DFT results

We ran r²SCAN+rVV10 on Hg$_2$GeSe$_4$ [#82] and found that its formation enthalpy is -0.29 eV per atom. When the (31$\bar{1}$) facet of Mg$_2$NiH$_4$ [#15] (spin-restricted) is calculated with r2SCAN, the E$_{surf}$ is 0.64 J/m^2. When InV$_4$Te$_8$ [#216] is calculated with r²SCAN+rVV10, the net spin moment is 0.54 μ_B/atom. When CuNi$_3$O$_6$ [#65] is calculated with r2SCAN, the cell volume per atom is 9.1 Å³ per atom. We ran r²SCAN+rVV10 on AgCd2InSe4 [I-42m] and found that its computed band gap is 0.64 eV. We ran r²SCAN+rVV10 on Al$_2$SbP [#122] and found that its formation enthalpy is -0.45 eV per atom. When Sr$_2$Sn$_3$O$_8$ [#186] is calculated with the RPA on formation and cohesion (on r²SCAN's orbitals), the cohesive energy in the random-phase approximation is 4.79 eV per atom. When Sr$_3$V$_2$O$_7$ [#139] is calculated with r²SCAN+U, the formation enthalpy is -2.99 eV per atom.